Calculated properties

Nb2Cr2CN (space group P2_1/m), neutral V_Cr (next to 1 C), 24 atoms per supercell; r2SCAN+rVV10; density of states within about 0.4 eV of the Fermi level 0.449 states/eV per atom
Zr3Ag (space group Pm-3m); GGA-PBEsol; density of states within about 0.4 eV of the Fermi level 1.218 states/eV per atom
Ru2NbVO8 (space group Immm); r²SCAN; density of states within about 0.4 eV of the Fermi level 0.371 states/eV per atom; spin polarisation near the Fermi level -47.66 %; largest spin moment on one atom 0.883 μB
TaS2, sheet; GGA-PBEsol (remark: doubtful); density of states within about 0.4 eV of the Fermi level 0.603 states/eV per atom
cubic Laves phase ZrMo2, W_Zr, sublattice concentration 1/8; GGA-PBE; density of states within about 0.4 eV of the Fermi level 0.676 states/eV per atom
ordered PtGe0.25Si0.75 (space group Pm), Ag_Pt (site 3 of 4), sublattice concentration 1/16; r2SCAN+rVV10; density of states within about 0.4 eV of the Fermi level 0.252 states/eV per atom
arsenolamprite (As); r²SCAN; density of states within about 0.4 eV of the Fermi level 0.085 states/eV per atom
HfTeS2 (space group P2_1/m), neutral V_Te, 32 atoms per supercell; GGA-PBE; density of states within about 0.4 eV of the Fermi level 0.055 states/eV per atom
ordered Pd3Zn0.5Hg0.5 (space group P-6m2); GGA-PBEsol (remark: doubtful); density of states within about 0.4 eV of the Fermi level 0.813 states/eV per atom
Hf2Zr2CN3 (space group P-6m2); r²SCAN; density of states within about 0.4 eV of the Fermi level 0.235 states/eV per atom
pyrite-type PtSb2 (space group Pa-3), neutral Sb vacancy, 24-atom cell; GGA-PBE; density of states within about 0.4 eV of the Fermi level 0.308 states/eV per atom
Al2Pd3 (space group I4/mmm), neutral O_i, 25 atoms per supercell; GGA-PBEsol; density of states within about 0.4 eV of the Fermi level 0.323 states/eV per atom